Computed values

alpha-quartz SiO2 (P3221), Ge on Si's site next to P on Si's site, charge 0, spin 1/2, about C1 symmetry, nucleus: O with 1 Si at 1.61 Å and 1 Ge at 1.83 Å, 1.83 Å from the atom with the most spin
functional: HSE
remark: this charge is never the stable one
¹⁷O A$_{iso}$: -92.4 MHz
¹⁷O axial hyperfine parameter b with A∥ = a + 2b: -30.9 MHz
net spin within the atom's Voronoi cell: 0.178 electrons
net s-electron spin within the atom's projector augmented-wave sphere: 0.011 electrons
p contribution to the site's PAW-sphere spin magnetisation: 0.147 electrons

3C-SiC (space group F-43m) with 0.926% of the Si atoms replaced by Ga (4.5×10²⁰ cm⁻³), periodic array of neutral dopants, at the undoped r2SCAN lattice, no spin-orbit coupling
functional: r²SCAN
remark: the same calculation in HSE06 missed its lab check
theoretical ΔE$_g$ on doping (host-like band edges): -0.038 eV

Ce-doped polar orthorhombic HfO$_2$ (Pca2₁) with Ce on 6.25% of cation sites, (111) film at 0% biaxial strain, one quasi-random Hf30Ce2O64 cell, uniform polarization reversal with oxygen crossing the cation planes, through Pbcm
functional: LDA
remark: not checked against measurements
energy barrier for polarization reversal: 165.4 meV per formula unit
energy offset of the reversed-polarization state from the starting state, without dopant migration: -0.1 meV per formula unit
P$_{sp}$ (half the switching charge along c): 69.1 μC/cm2

amorphous Al2O3 with 7.2 OH per nm², reaction O-H* + Ru(tmm)(CO)3 → O-Ru(CO)3(tmm·H)* (Ru(tmm)(CO)3 = tricarbonyl(trimethylenemethane)ruthenium), 1.11 nm² cell
functional: r2SCAN+rVV10
remark: this method missed its lab check on barriers; a lower path may exist; one patch of a glass that a learned potential made; the slab has a lower form
ΔE‡ (from the adsorbed state): 1.00 eV
apparent activation energy relative to the separated reactants: 0.22 eV

amorphous InGaZnO4 (cooled at 270 K/ps), O atom (bonded to 3 In and 1 Zn; 2.73 Å from the defect) at interstitial H (charge -1; as H on metal; nearest metals In at 1.8 Å, In at 1.9 Å, In at 2.6 Å, Zn at 3.2 Å and In at 3.6 Å)
functional: r²SCAN
remark: not checked against measurements; a learned potential made the glass; usually not the lowest form at this charge; without the cell's charged background, about 0.2 eV higher per unit of positive charge; with the core hole its sign may differ
O 1s XPS binding energy shift (initial-state approximation) referenced to the mean of all O sites in the defect-free film: 0.84 eV
initial-state O 1s core-level shift (CLS) from the same atom's binding energy in the pristine structure: -0.02 eV

uncovered (110) face of tungsten, Ti atom (in C8H23N4Ti; bonded to H and 4 N) of reacted Ti(NMe2)4 (split into C8H23N4Ti (on W) and H (on W)), coverage 0.88 per nm²
functional: RPBE ΔSCF on r2SCAN+rVV10 geometries
remark: its lab check passed, but had no case like this; its calibration, in a metal, may not carry over; other products may be lower; less sure for a transition metal in a compound
Ti 2p3/2 core-level binding energy (CLBE, Fermi-level reference, aligned to one measured peak): 454.86 eV

pristine (100) surface of TiN, reaction SiMe2(nBu)(NMe2) → C8H20NSi* + H* (by C-H scission, on the surface's metal atoms; SiMe2(nBu)(NMe2) = butyl(dimethylamino)dimethylsilane), 1.16 nm² cell, gas at 10 Pa
functional: transition-state theory on optB88-vdW//r2SCAN+rVV10
remark: r2SCAN+rVV10 missed its lab check on sticking probabilities; crowded by its periodic images
activation energy for reaction out of the adsorbed state from the Arrhenius equation at 250 °C: 1.40 eV
log10 k$_{fwd}$ (k$_{fwd}$ in s⁻¹, adsorbed reactant) at 250 °C: -1.1
lg(k$_{rev}$/s⁻¹), T = 250 °C: 1.5
log10 of the reaction probability at 250 °C: -7.9

Ni$_2$Ga$_3$ (P$\bar{3}$m1, No. 164), averaged over orientations, single crystal with fully diffuse surfaces
functional: PBEsol + a Boltzmann size-effect model
remark: not checked against measurements; its bulk resistivity comes from a calculation that missed its lab check
295 K resistivity of a square nanowire, 5 nm × 5 nm cross-section: 34.5 micro-ohm cm
295 K resistivity of a square nanowire, 10 nm × 10 nm cross-section: 21.0 micro-ohm cm
295 K resistivity of a square nanowire, 20 nm × 20 nm cross-section: 14.0 micro-ohm cm
295 K resistivity of a square nanowire, 50 nm × 50 nm cross-section: 9.83 micro-ohm cm

gas-phase dissociative electron attachment e⁻ + C5Me5H → C5Me5 + H⁻, parent molecule: pentamethylcyclopentadiene
functional: B2GP-PLYP-D3(BJ)//ωB97X-D3(BJ)
remark: not checked against measurements
thermodynamic threshold energy at 0 K: 2.77 eV

clean (110) facet of Mo, reaction Ru(EtCp)2 → C14H17Ru* + H* (by C-H scission; Ru(EtCp)2 = bis(ethylcyclopentadienyl)ruthenium), 1.12 nm² cell, gas at 10 Pa
functional: transition-state theory on optB88-vdW//r2SCAN+rVV10
remark: r2SCAN+rVV10 missed its lab check on sticking probabilities; crowded by its periodic images; the adsorbed molecule has a nearly broken bond
activation energy for reaction out of the adsorbed state from the Arrhenius equation at 250 °C: 0.25 eV
log10 k$_{fwd}$ (k$_{fwd}$ in s⁻¹, adsorbed reactant) at 250 °C: 11.1

bare monoclinic HfO2(001), surface Hf atom (bonded to 6 O, and to F of the adsorbate; 1.1 Å below the adsorbate-free surface's top heavy atom) beside reacted WF6 (split into F5OW (with O from the slab, on Hf) and F (on Hf)), coverage 0.95 per nm²
functional: PBEsol ΔSCF on r2SCAN+rVV10 geometries
remark: its lab check passed, but had no case like this; the surface is metastable, as it has a lower form; other products may be lower; less sure for a transition metal in a compound
Hf 4f7/2 BE shift from the substrate signal: -0.13 eV

CHC* dissociation to C2* + H* at the (0001) surface of ruthenium
functional: rev-vdW-DF2
remark: this method missed its lab check
activation energy from the adsorbed reactant: 1.31 eV

β-Si3N4(0001) with 6.0 NH2 and 6.0 NH per nm², etch step (*N)2SiF2 + MeOH(g) → (*N)SiF2(OCH3) + *NH (MeOH breaking the Si-N back bond; once the site has reacted with 1 HF; the site also has a dative bond to *NH2), 1.50 nm² cell
functional: r2SCAN+rVV10
ΔZPE‡ (relative to the adsorbed state): -0.01 eV
zero-point energy correction to the TS energy with respect to the isolated reactants: 0.03 eV
zero-point contribution to the adsorption energy of the reactant: 0.04 eV

OH⁻-mediated Si–N bond breaking in the Si(NH$_2$)$_2$(OH)-NHSiH$_3$ cluster model of silicon nitride in water, 3 further explicit waters, etchant at 1 mol/L, associative path
functional: ωB97M-V/SMD//B3LYP-D4
remark: this method missed its lab check; ωB97M-V's Si-N barriers are far below those from measured etch rates
in vacuo electronic energy contribution to the free energy of activation at 25 °C: 48.5 kJ mol⁻¹
continuum solvation contribution to ΔG‡ at 25 °C: -0.1 kJ mol⁻¹
ZPE correction to the activation free energy at 25 °C: -0.5 kJ mol⁻¹
thermal enthalpy contribution to the Gibbs free energy of activation at 25 °C: -7.9 kJ mol⁻¹
entropic contribution (−TΔS‡) to the Gibbs free energy of activation at 25 °C: 19.0 kJ mol⁻¹

gas-phase reaction Al(OtBu)3 + H2O → Al(OH)(OtBu)2 + tBuOH
functional: transition-state theory on ωB97M-V//PBE0-D3(BJ)
remark: not checked against measurements; the saddle lies below the separated products; the reactants first form a complex; the barrier from the reactants' complex may be much higher; at the collision or kT/h limit
decadic logarithm of the rate per molecule (s⁻¹) at T = 400 °C with 100 Pa of the co-reactant: 6.9

chd adsorbed on Si-terminated TiSi(210) (axes b < c < a), chd: 1,3-cyclohexadiene
functional: rev-vdW-DF2
ΔE$_{ZPE}$,ads: 0.01 eV
net Bader charge of the adsorbate: -1.02 e
ΔWF on adsorption, 0.97 nm² per adsorbate: -0.61 eV
wavenumber of the stiffest harmonic adsorbate mode: 3082 cm⁻¹